Simulation summary

- gaseous ZnEt(NCO), name: ethyl(isocyanato)zinc: ωB97X-D3(BJ) zero-point energy 2.132 eV
- hydroxylated monoclinic ZrO2(-111), with 4.5 bridging OH per nm², reaction O-H* + Mo(NtBu)2(NMe2)2 → O-Mo(NtBu)(NHtBu)(NMe2)2* (Mo(NtBu)2(NMe2)2 = bis(tert-butylimido)bis(dimethylamido)molybdenum), 1.33 nm² cell: rev-vdW-DF2//r2SCAN+rVV10 (remark: r2SCAN+rVV10 missed its lab check on barriers) transition-state energy (relative to the separated reactants) -1.39 eV
- layered hexagonal AlN alloyed with B (16.7% of the cation sublattice), flat layers imposed, clamped to the wurtzite phase's (0001) plane at -3% biaxial strain, one quasi-random Al40B8N48 cell: HSE06 on r2SCAN+rVV10 geometries (remark: this method missed its lab check) computed band gap (counting any defect levels) 4.26 eV
- rutile cell of 16 TiO₂ formula units with 2 Ti replaced with Al and 1 O atom removed, lowest arrangement found, (101) film at +1% biaxial strain, space group P1: DFT-LDA (remark: not checked against measurements; the rutile cell can't hold a distortion that may lower it; for one orientation of the dopants) strain energy relative to the stress-free cell 6.6 meV per formula unit, mean in-plane stress (positive if tensile) 3.4 GPa
- low-density a-InGaZnO₄ (ρ = 4.75 g/cm³), O atom (bonded to 2 Ga and 1 Zn; 3.98 Å from the defect) at an O vacancy holding one H (charge -1; as H on metal; the missing O was bonded to 2 In and 1 Ga; nearest metals Ga at 1.8 Å, In at 2.2 Å, Zn at 2.7 Å, Ga at 3.0 Å and In at 3.2 Å): LAK on r2SCAN geometries (remark: such values missed their lab check; a learned potential made the glass; it may ionize in a larger cell; metals trap two of the electrons, and in HSE06 such forms are almost never as stable as charge +1) quadrupole coupling C_Q of ¹⁷O 4.43 MHz
- Sn in place of one Ni atom in the top plane of the ferromagnetic Ni(111) surface: RPBE on rescaled rev-vdW-DF2 geometries (remark: the same calculation in rev-vdW-DF2 missed its lab check on pure metals) substitution energy (Sn taken from solid α-Sn, Ni returned to ferromagnetic solid Ni) -1.39 eV, segregation energy (from the like site 4.0 Å deep, negative if this site is favored) -1.45 eV
- reaction Ir(chd)* + O* → Ir(cyclo[CH2CHCHCHCHCH])* + OH* on Ir(211), chd: 1,3-cyclohexadiene: rev-vdW-DF2 (remark: this method missed its lab check) activation barrier from the separately adsorbed reactants 1.44 eV
- amorphous SiO₂ with a surface OH density of 4.1 nm⁻², reaction O-H* + SiMe3(NHSiMe3) → O-SiMe2(NHSiMe3)* + CH4 (first ligand exchange), 1.45 nm² cell: transition-state theory on HSE06-D3(BJ)//r2SCAN+rVV10 with a CCSD(T) cluster correction (remark: r2SCAN+rVV10 missed its lab check on barriers; one patch of a glass that a learned potential made) log10 of the rate constant of crossing the barrier in s⁻¹ (from the adsorbed state, 100 °C) -8.9, log10 of the rate constant of crossing the barrier in s⁻¹ (from the adsorbed state, 200 °C) -4.1, log10 of the rate constant of crossing the barrier in s⁻¹ (from the adsorbed state, 300 °C) -1.0, log10 of the rate constant of crossing the barrier in s⁻¹ (from the adsorbed state, 400 °C) 1.2
- enol-form Hacac on the clean Al(111) surface, coverage 0.91 per nm², intact: r2SCAN+rVV10 work function change on adsorption -0.45 eV
- amorphous Al₂O₃ with 7.2 OH/nm², band of the Al-O stretch of OH bonded to Al (mixed with the bend of OH bonded to Al; the 3rd highest in wavenumber of 3 such; one mode per cell), 1.1 nm² cell: r2SCAN+rVV10 (remark: not checked against measurements; one small patch, and a learned potential made the glass; less sure, as it couples to atoms that were held) infrared intensity (per cell, field normal to the surface) 58 km/mol
- NH3 adsorbed on Ru(0001) precovered with 1.3 PhEt per nm², 1.59 nm² cell, PhEt: ethylbenzene: optB88-vdW//rev-vdW-DF2 (remark: the same calculation in rev-vdW-DF2 missed its lab check on clean surfaces; the clean surface's cell may differ in width) change in adsorption energy from the clean surface (positive if weaker) 0.20 eV
- sulfur substituting for a single silicon atom 3.1 Å beneath the nickel-terminated (100) surface of delta-Ni₂Si, axes b < a < c: RPBE on rescaled rev-vdW-DF2 geometries (remark: the same calculation in rev-vdW-DF2 missed its lab check on pure metals; the clean slab may be magnetic) substitution energy (S taken from gaseous H2S minus H2, Si returned to solid Si) 1.97 eV
- silicon (100)-(2×1) surface passivated with one OH and one H per dimer, OH groups in a line on one side of the dimer row, reaction O-H* + O-SiH2Cl* → (O)2SiH2* + HCl (later ligand exchange; following O-H* + SiH2Cl2 → O-SiH2Cl* + HCl; the grafted Si is bonded to one O of the surface), 1.18 nm² cell: transition-state theory on HSE06-D3(BJ)//r2SCAN+rVV10 (remark: r2SCAN+rVV10 missed its lab check on barriers) log10 of the rate constant of crossing the barrier in s⁻¹ (100 °C) -3.5, log10 of the rate constant of crossing the barrier in s⁻¹ (200 °C) -0.4, log10 of the rate constant of crossing the barrier in s⁻¹ (300 °C) 1.6, log10 of the rate constant of crossing the barrier in s⁻¹ (400 °C) 3.0
- gas-phase dissociative electron attachment e⁻ + SiH(OEt)2 → SiH(OEt) + OEt⁻: r2SCAN-D4//ωB97X-D3(BJ) (remark: not checked against measurements) thermochemical threshold energy at 0 K 1.89 eV
- the reaction Al(EtCp)(CH3)2* → Al(EtCp)(CH3)* + CH3* on Al-terminated RuAl(100): rev-vdW-DF2 (remark: this method missed its lab check) activation barrier from the adsorbed reactant 0.95 eV, energy of the transition state relative to the gas-phase reactant -0.83 eV
- Pca2₁ HfO₂ with 6.25% Ce on the cation sites, (111) film at +1% biaxial strain, one quasi-random Hf30Ce2O64 cell: r2SCAN+rVV10 density 10.154 g/cm³, effective polar phonon frequency 293 cm-1
- pair of neutral Rb and Ta atoms in vacuum, lowest electronic state found, relative to the separate atoms: scalar-relativistic Hartree-Fock (remark: not checked against measurements) interaction energy (0.8 Å apart) 567.9 eV, interaction energy (0.9 Å apart) 357.0 eV, interaction energy (1 Å apart) 230.9 eV
- tungsten (110) substrate carrying an adsorbed layer of atomic fluorine, 1.14 nm² cell: r2SCAN+rVV10//rev-vdW-DF2 (remark: may be far too high, as forms that rebuild the surface were set aside) mean formation energy per adsorbate (22.8 per nm², against F2(g)) -3.30 eV
- 4H-SiC (P6₃mc), Te at the C position, 4H polytype, quasi-cubic (k) C site, neutral: DFT (r2SCAN) displacement of Te from the lattice site 0.16 Å
- interstitial O in amorphous In-Ga-Zn-O with an In:Ga:Zn atomic ratio of 3:1:2, at a site where it rests at charge 0 as a peroxide ion, with O bonded to Zn at 2.02 Å, and O bonded to Zn at 1.93 Å, Ga at 1.98 Å, In at 2.39 Å: HISS (remark: a learned potential made the glass; not checked against measurements, and a related check on crystals missed; a single hole may be bound too weakly; one site in one model) transition level below conduction band (0/-1) 1.01 eV, transition level below conduction band (-1/-2) 1.52 eV, transition level above valence band (0/-1) 2.08 eV, transition level above valence band (-1/-2) 1.57 eV
- Ga-doped wurtzite AlN with Ga on 83.3% of cation sites, stress-free, one quasi-random Ga40Al8N48 cell: hybrid DFT (HSE06) longitudinal sound speed along c at open circuit 8.51 km/s
- Al in place of one Ni atom 4.2 Å below the Al/Ni-terminated NiAl(110) surface: rev-vdW-DF2 (remark: this method missed its lab check on pure metals) substitution energy (Al taken from solid Al, Ni returned to ferromagnetic solid Ni) 1.73 eV
- Y-doped wurtzite GaN with Y on 16.7% of cation sites, (0001) film at -1% biaxial strain, one quasi-random Ga40Y8N48 cell, single domain: DFT (r2SCAN) (remark: not checked against measurements) piezoelectric constant e33 1.07 C/m², piezoelectric constant e31 -0.62 C/m², piezoelectric constant e15 -0.40 C/m², piezoelectric constant e31,f of a clamped film -1.03 C/m²
- bare Mo(110), reaction Mo(CO)6 → Mo(CO)5* + CO* at a full inhibitor layer of pyrrole (bound by pyrrole → C4H4N* + ½ H2; 4.6 per nm²), 1.54 nm² cell, gas at 10 Pa: transition-state theory on optB88-vdW//r2SCAN+rVV10 (remark: not checked against measurements; a structure isn't fully relaxed; from a constrained structure, not a true saddle; the final products' energy is unknown; with estimated vibrations) log10 of the net rate per site in s⁻¹, ignoring competing reactions (150 °C) -41.8, log10 of the net rate per site in s⁻¹, ignoring competing reactions (250 °C) -34.5, log10 of the net rate per site in s⁻¹, ignoring competing reactions (350 °C) -29.5